{"compound": "RuPd3Ge4", "space_group": "Pm", "system": "+1% biaxial strain in the (001) plane", "method": "r2SCAN", "maximum distance from Ru to its first-shell neighbors [Å]": 2.593, "ε_⊥ (normal to the (001) plane) [%]": -0.966}